DFT results

ordered CuGa$_{0.75}$Al$_{0.25}$Te$_2$ in P-4, (101) surface plane by r2SCAN+rVV10 -> surface energy 0.66 J/m²